First-principles data

- Zr₂MoAu (P4/mmm, tetragonal), (110) facet, film thickness 7.2 Å: HSE03+SOC (remark: doubtful: it includes the strain energy of another functional's geometry) surface energy 1.93 J/m2